Calculated properties

## gas-phase reaction Al(N(CH3)2)2(Me-amd) → Al(CH3NC(CH2)NCH3)(N(CH3)2) + HN(CH3)2, Me-amd: N,N'-dimethylacetamidinate
optB88-vdW//PBE0-D3(BJ) results
remark: the same calculation in ωB97M-V missed its lab check on main-group barriers; the saddle lies below the separated products
enthalpy of activation at 298 K for a single step: 156.0 kJ/mol

## gas-phase reaction Sc(NHMe)3 → ScH(NHMe)2 + HN=CH2
PBE0-D3(BJ) results
remark: not checked against measurements; the saddle lies below the separated products
ΔH‡ (298 K), one step: 137.1 kJ/mol
single-step entropy of the transition state relative to the reactants at 298 K and 1 bar: -4 J/(mol K)

## MoO₂Br₂ + H₂ → MoH(O)(OH)Br₂ (addition, gas phase)
PW6B95-D3(BJ)//ωB97X-D3(BJ) results
remark: not checked against measurements
activation enthalpy at 298 K relative to the separated reactants on the singlet surface: 175.5 kJ/mol

## gas-phase reaction GaH2Et → GaH3 + C2H4
PBE0-D3(BJ) results
remark: the same calculation in ωB97M-V missed its lab check
ΔH‡ (298 K), one step: 130.9 kJ/mol
single-step entropy of the transition state relative to the reactants at 298 K and 1 bar: -21 J/(mol K)

## the gas-phase reaction SiCl3(CH2CH2CH3) + Si(O)(OSiH3)3 → SiCl3(CH2CHCH3) + Si(OH)(OSiH3)3, second reactant: a molecular model of a non-bridging oxygen, which is an Si-O radical; surface modeled: silica
PBE0-D3(BJ)//ωB97X-D3(BJ) results
remark: not checked against measurements; a lower saddle may exist
298 K activation enthalpy for the doublet channel measured from the separated-reactant asymptote: -32.6 kJ/mol

## gas-phase reaction Al(CH3)3 → Al(CH2)(CH3) + CH4
ωB97M-V//PBE0-D3(BJ) in PySCF results
remark: this method missed its lab check on main-group barriers
enthalpy of activation at 298 K for a single step: 322.6 kJ/mol

## gas-phase reaction BMe2(NiPr2) → BHMe2 + iPrN=CMe2
CCSD(T)//PBE0-D3(BJ) results
remark: not checked against measurements
ΔH‡ (298 K), one step: 207.5 kJ/mol

## the gas-phase reaction SiMe2Cl2 + H2O → SiMe2Cl(OH) + HCl
PBE0-D3(BJ) results
remark: not checked against measurements; the barrier from the reactants' complex may be much higher
ΔH^‡ at 298 K for one step, referenced to isolated reactants: 60.6 kJ/mol
ΔS^‡ of the elementary step at 298 K and 1 bar, vs. separated reactants: -148 J/(mol K)

## ligand redistribution SiCl(CH₃)₃(g) + Zn(C₂H₅)₂(g) → Si(CH₂CH₃)(CH₃)₃(g) + Zn(C₂H₅)Cl(g)
PBE0-D3(BJ)//ωB97X-D3(BJ) results
remark: not checked against measurements
activation enthalpy at 298 K relative to the separated reactants on the singlet surface: 123.3 kJ/mol

## gas-phase reaction Al(CH3CH(CH2)CH3)2Cp → AlH(CH3CH(CH2)CH3)Cp + CH3C(CH2)CH3
ωB97M(2)//PBE0-D3(BJ) results
remark: the same calculation in ωB97M-V missed its lab check on main-group barriers
enthalpy of activation at 298 K for a single step: 138.7 kJ/mol

## gas-phase reaction AlH(CH3)F → Al(CH2)F + H2
CCSD(T)//PBE0-D3(BJ) results
remark: the same calculation in ωB97M-V missed its lab check on main-group barriers
enthalpy of activation at 298 K for a single step: 308.7 kJ/mol

## gas-phase reaction Hf(CH3)2Cp2 + SiCl(OSiH3)3 → Hf(CH3)Cp2Cl + Si(CH3)(OSiH3)3, second reactant: a molecular model of a chloride; surface modeled: silica
PW6B95-D3(BJ)//ωB97X-D3(BJ) results
remark: not checked against measurements; part of the path wasn't followed, so the barrier may be higher
activation enthalpy at 298 K relative to the separated reactants on the singlet surface: 97.1 kJ/mol

## gas-phase reaction SiMe2Cl2 + NH3 → SiMeCl2(NH2) + CH4
PBE0-D3(BJ) results
remark: not checked against measurements; the barrier from the reactants' complex may be much higher
ΔH^‡ at 298 K for one step, referenced to isolated reactants: 186.8 kJ/mol
ΔS^‡ of the elementary step at 298 K and 1 bar, vs. separated reactants: -141 J/(mol K)

## gas-phase reaction HF + Si(OCH3)(OSiH3)3 → CH3OH + SiF(OSiH3)3, second reactant: a molecular model of a methoxy group; surface modeled: silica
ωB97M-V//ωB97X-D3(BJ) results
remark: not checked against measurements
activation enthalpy at 298 K relative to the separated reactants on the singlet surface: 44.2 kJ/mol

## the gas-phase reaction SnCl3(NEt2) → SnCl3(NHEt) + C2H4
ωB97M(2)//PBE0-D3(BJ) results
remark: not checked against measurements
ΔH‡ (298 K), one step: 282.9 kJ/mol

## gas-phase reaction BMe2(NHtBu) → BMe2(NH2) + Me2C=CH2
r²SCAN-D4//PBE0-D3(BJ) results
remark: not checked against measurements
ΔH‡ (298 K), one step: 305.2 kJ/mol

## gas-phase abstraction from SiH₂I₂ by atomic hydrogen to form SiHI₂ and H₂
r²SCAN-D4//ωB97X-D3(BJ) results
remark: the same calculation in ωB97M-V missed its lab check on activation energies
298 K activation enthalpy for the doublet channel measured from the separated-reactant asymptote: -15.1 kJ/mol

## the gas-phase addition VOCl3 + NH3 → V(NH2)(OH)Cl3
CCSD(T)//ωB97X-D3(BJ) results
remark: not checked against measurements; its basis overbinds saddles with such heavy atoms, so the barrier is probably too low
activation enthalpy at 298 K relative to the separated reactants on the singlet surface: 177.4 kJ/mol

## gas-phase reaction Al(CH2CHCH2)I2 → AlHI2 + CH2CCH2
optB88-vdW//PBE0-D3(BJ) results
remark: the same calculation in ωB97M-V missed its lab check on main-group barriers
enthalpy of activation at 298 K for a single step: 161.7 kJ/mol

## the gas-phase reaction Se(nPr)2 → SeH(nPr) + propene
ωB97M(2)//PBE0-D3(BJ) results
remark: not checked against measurements
ΔH‡ (298 K), one step: 288.5 kJ/mol

## gas-phase reaction MoCpEt(CO)3 + NH3 → MoEt(NH2)(CO)3 + CpH
PBE0-D3(BJ) results
remark: not checked against measurements; the saddle lies below the separated products; the barrier from the reactants' complex may be much higher
ΔH^‡ at 298 K for one step, referenced to isolated reactants: 174.3 kJ/mol
ΔS^‡ of the elementary step at 298 K and 1 bar, vs. separated reactants: -149 J/(mol K)

## gas-phase reaction Ge(OEt)2 → Ge(OH)(OEt) + C2H4
ωB97M-V//PBE0-D3(BJ) results
remark: not checked against measurements
ΔH‡ (298 K), one step: 264.4 kJ/mol
one-step Gibbs energy of the transition state relative to the reactants at 298 K and 1 bar: 264 kJ/mol
one-step Gibbs energy of the transition state relative to the reactants at 500 K and 1 bar: 263 kJ/mol
one-step Gibbs energy of the transition state relative to the reactants at 700 K and 1 bar: 262 kJ/mol

## ligand-exchange channel of the gas-phase Ga(CH₃)₃ + SiH₃N(CH₃)₂ reaction leading to Ga(N(CH₃)₂)(CH₃)₂ + SiH₃CH₃
PBE0-D3(BJ)//ωB97X-D3(BJ) results
remark: not checked against measurements
activation enthalpy at 298 K relative to the separated reactants on the singlet surface: 43.6 kJ/mol

## gas-phase reaction Mo(N(CH3)2)4 + SiH3OH → Mo(N(CH3)2)3(OSiH3) + HN(CH3)2, second reactant: a molecular model of a lone silanol, in its smallest model; surface modeled: silica
r²SCAN-D4//ωB97X-D3(BJ) results
remark: not checked against measurements
activation enthalpy at 298 K relative to the separated reactants on the singlet surface: -21.8 kJ/mol

## gas-phase reaction Ru(tmm)(CO)2 + C6H5OH → RuH(OC6H5)(tmm)(CO)2, second reactant: a molecular model of a phenolic hydroxyl; surface modeled: an oxidised carbon mask, or a resist; tmm: trimethylenemethane
r²SCAN-D4//ωB97X-D3(BJ) results
remark: not checked against measurements; the saddle lies below the product; a lower saddle may exist
activation enthalpy at 298 K relative to the separated reactants on the singlet surface: 58.4 kJ/mol

## gas-phase reaction Al(CH3)ClI → AlCl + CH3I
r²SCAN+rVV10//PBE0-D3(BJ) results
remark: the same calculation in ωB97M-V missed its lab check on main-group barriers
enthalpy of activation at 298 K for a single step: 374.3 kJ/mol

## gas-phase reaction Co(acac)3 + NH3 → Co(NH2)(acac)2 + Hacac, acac: acetylacetonato
r²SCAN-D4//PBE0-D3(BJ) results
remark: not checked against measurements; the saddle lies below the separated products; the products need a change of spin; a lower saddle may have been missed; the barrier from the reactants' complex may be much higher
ΔH^‡ at 298 K for one step, referenced to isolated reactants: 122.2 kJ/mol

## the gas-phase reaction VO(OiPr)3 + H2O → VO(OH)(OiPr)2 + iPrOH
ωB97M(2)//PBE0-D3(BJ) results
remark: not checked against measurements; the barrier from the reactants' complex may be much higher
ΔH^‡ at 298 K for one step, referenced to isolated reactants: 40.7 kJ/mol

## gas-phase reaction In(NMe2)3 + H2S → In(NMe2)2(SH) + HNMe2
PBE0-D3(BJ)//ωB97M-V results
remark: not checked against measurements; the reactants first form a complex; the barrier from the reactants' complex may be much higher
ΔH^‡ at 298 K for one step, referenced to isolated reactants: -42.4 kJ/mol

## gas-phase addition MoO2(acac)2 + H2 → MoH(O)(acac)2(OH), acac: acetylacetonate
r²SCAN-D4//ωB97X-D3(BJ) results
remark: not checked against measurements
activation enthalpy at 298 K relative to the separated reactants on the singlet surface: 195.5 kJ/mol

## gas-phase reaction Sn(iPr)(NMe2)3 + HF → Sn(iPr)F(NMe2)2 + HNMe2
ωB97M-V//PBE0-D3(BJ) results
remark: not checked against measurements; the reactants first form a complex; the barrier from the reactants' complex may be much higher
ΔH^‡ at 298 K for one step, referenced to isolated reactants: -62.8 kJ/mol
single-step Gibbs energy of the transition state relative to separated reactants at 298 K and 1 bar: -17 kJ/mol
single-step Gibbs energy of the transition state relative to separated reactants at 500 K and 1 bar: 14 kJ/mol
single-step Gibbs energy of the transition state relative to separated reactants at 700 K and 1 bar: 45 kJ/mol

## ligand redistribution TiF₄(g) + SiH₂Cl₂(g) → TiHF₃(g) + SiHCl₂F(g)
PW6B95-D3(BJ)//ωB97X-D3(BJ) results
remark: not checked against measurements
activation enthalpy at 298 K relative to the separated reactants on the singlet surface: 82.1 kJ/mol